We ran r2SCAN meta-GGA on Na2GaAlO4 (space group P2/m) and found that its mean atomic volume is 9.8 A^3/atom.